Calculated properties

* Ni2Al [I4/mmm]: a learned potential, on a structure that the potential relaxed and DFT didn't volume by a learned potential, on a structure that it relaxed and DFT didn't 11.37 Å³ per atom, formation energy by a learned potential, on a structure that it relaxed and DFT didn't -0.452 eV per atom, energy above rivals by a learned potential, on a structure that it relaxed and DFT didn't 78 meV per atom
* MnBeHBO<sub>5</sub> [P2<sub>1</sub>/c]: a learned potential, on a structure that the potential relaxed and DFT didn't volume by a learned potential, on a structure that it relaxed and DFT didn't 7.61 Å³ per atom, formation energy by a learned potential, on a structure that it relaxed and DFT didn't -2.208 eV per atom, energy above rivals by a learned potential, on a structure that it relaxed and DFT didn't 69 meV per atom
* CoHf2Se6 [Pmm2]: a learned potential, on a structure that the potential relaxed and DFT didn't volume by a learned potential, on a structure that it relaxed and DFT didn't 20.60 Å³ per atom, formation energy by a learned potential, on a structure that it relaxed and DFT didn't -1.011 eV per atom, energy above rivals by a learned potential, on a structure that it relaxed and DFT didn't 161 meV per atom
* ZnBr [P-3m1]: a learned potential, on a structure that the potential relaxed and DFT didn't volume by a learned potential, on a structure that it relaxed and DFT didn't 25.61 Å³ per atom, formation energy by a learned potential, on a structure that it relaxed and DFT didn't -0.702 eV per atom, energy above rivals by a learned potential, on a structure that it relaxed and DFT didn't 122 meV per atom
* Ga<sub>3</sub>CuO<sub>5</sub> [P1]: a learned potential, on a structure that the potential relaxed and DFT didn't volume by a learned potential, on a structure that it relaxed and DFT didn't 12.94 Å³ per atom, formation energy by a learned potential, on a structure that it relaxed and DFT didn't -1.832 eV per atom, energy above rivals by a learned potential, on a structure that it relaxed and DFT didn't 170 meV per atom
* Al<sub>2</sub>Te<sub>3</sub> [P3m1]: a learned potential, on a structure that the potential relaxed and DFT didn't volume by a learned potential, on a structure that it relaxed and DFT didn't 28.86 Å³ per atom, formation energy by a learned potential, on a structure that it relaxed and DFT didn't -0.534 eV per atom, energy above rivals by a learned potential, on a structure that it relaxed and DFT didn't 34 meV per atom [experiment: Al2Te3 (phase not stated): formation enthalpy -78 kcal/mol, or -0.676 eV/atom (298 K, combustion microbomb calorimetry)]
* Mn<sub>2</sub>CaSiAs [I4mm]: a learned potential, on a structure that the potential relaxed and DFT didn't volume by a learned potential, on a structure that it relaxed and DFT didn't 16.79 Å³ per atom, formation energy by a learned potential, on a structure that it relaxed and DFT didn't -0.525 eV per atom, energy above rivals by a learned potential, on a structure that it relaxed and DFT didn't 172 meV per atom
* Ta2Ir5Si [I4/mcm]: a learned potential, on a structure that the potential relaxed and DFT didn't volume by a learned potential, on a structure that it relaxed and DFT didn't 15.15 Å³ per atom, formation energy by a learned potential, on a structure that it relaxed and DFT didn't -0.240 eV per atom, energy above rivals by a learned potential, on a structure that it relaxed and DFT didn't 493 meV per atom
* Al<sub>2</sub>Fe<sub>2</sub>NaH<sub>12</sub> [C2]: a learned potential, on a structure that the potential relaxed and DFT didn't volume by a learned potential, on a structure that it relaxed and DFT didn't 9.22 Å³ per atom, formation energy by a learned potential, on a structure that it relaxed and DFT didn't -0.039 eV per atom, energy above rivals by a learned potential, on a structure that it relaxed and DFT didn't 90 meV per atom
* Ag<sub>4</sub>S<sub>4</sub>O<sub>7</sub> [C2]: a learned potential, on a structure that the potential relaxed and DFT didn't volume by a learned potential, on a structure that it relaxed and DFT didn't 15.39 Å³ per atom, formation energy by a learned potential, on a structure that it relaxed and DFT didn't -0.850 eV per atom, energy above rivals by a learned potential, on a structure that it relaxed and DFT didn't 27 meV per atom
* Be<sub>3</sub>LuN<sub>3</sub> [R-3]: a learned potential, on a structure that the potential relaxed and DFT didn't volume by a learned potential, on a structure that it relaxed and DFT didn't 8.94 Å³ per atom, formation energy by a learned potential, on a structure that it relaxed and DFT didn't -1.292 eV per atom, energy above rivals by a learned potential, on a structure that it relaxed and DFT didn't 169 meV per atom
* ZnRhAs [Pnma]: a learned potential, on a structure that the potential relaxed and DFT didn't volume by a learned potential, on a structure that it relaxed and DFT didn't 15.35 Å³ per atom, formation energy by a learned potential, on a structure that it relaxed and DFT didn't -0.329 eV per atom, energy above rivals by a learned potential, on a structure that it relaxed and DFT didn't 177 meV per atom
* AlSi<sub>5</sub>B<sub>23</sub> [P1]: a learned potential, on a structure that the potential relaxed and DFT didn't volume by a learned potential, on a structure that it relaxed and DFT didn't 9.68 Å³ per atom, formation energy by a learned potential, on a structure that it relaxed and DFT didn't -0.012 eV per atom, energy above rivals by a learned potential, on a structure that it relaxed and DFT didn't 24 meV per atom
* AlPd<sub>6</sub>FeB [P4/nmm]: a learned potential, on a structure that the potential relaxed and DFT didn't volume by a learned potential, on a structure that it relaxed and DFT didn't 13.74 Å³ per atom, formation energy by a learned potential, on a structure that it relaxed and DFT didn't -0.401 eV per atom, energy above rivals by a learned potential, on a structure that it relaxed and DFT didn't 54 meV per atom
* PdCuSbSe<sub>3</sub> [P2<sub>1</sub>2<sub>1</sub>2<sub>1</sub>]: a learned potential, on a structure that the potential relaxed and DFT didn't volume by a learned potential, on a structure that it relaxed and DFT didn't 22.01 Å³ per atom, formation energy by a learned potential, on a structure that it relaxed and DFT didn't -0.339 eV per atom, energy above rivals by a learned potential, on a structure that it relaxed and DFT didn't -5 meV per atom
* IrMn<sub>3</sub>B [Pm-3m]: a learned potential, on a structure that the potential relaxed and DFT didn't volume by a learned potential, on a structure that it relaxed and DFT didn't 11.96 Å³ per atom, formation energy by a learned potential, on a structure that it relaxed and DFT didn't 0.109 eV per atom, energy above rivals by a learned potential, on a structure that it relaxed and DFT didn't 417 meV per atom